an O vacancy with added 2 F near the interface of amorphous HfO2 on amorphous In2O3, 2.0 Å into the amorphous HfO2 from interface 1 by HSE06 (remark: one site in one model; a lower state of another sort isn't counted; a lower structure may be missing; not checked against measurements) → dissociation energy into 2 separate interstitial F atoms 5.1 Å into amorphous HfO2 (positive if bound), Fermi level at the valence band maximum of amorphous In2O3 4.09 eV